First-principles data

formula	space group	theory	volume [Å³/atom]
Ge$_2$Ni$_2$STe$_3$	#160	HSE06	23.0